Within PBEsol, the (001) surface of Ti3CN2 (P4/nmm) (12.7 Å film) is found to have a work function of 4.09 eV.

Within r²SCAN, Nb at the W position in WVO4 (P-421m) (25% Nb substitution) is found to have a lattice constant a of 4.674 Å, a lattice constant c of 5.980 Å, a mean distance from the doped site to its 6 nearest neighbours of 2.001 Å and a change in volume per atom of 5.265 %.

The (11-20) surface of Pb2CdSnSe4 (R3m) (4.2 Å film) was studied in SG4, where its calculated band gap equals 1.46 eV.

Within PBEsol, Hg at the In position (4-fold site) in a sheet of ZIS (ZnIn2S4) (1 out of 8) (remark: doubtful: the moment doesn't fit the electron count, so bands are partly filled on this k-mesh) is found to have a net spin moment of the cell of 0.556 μB and a largest spin moment on one atom of 0.086 μB.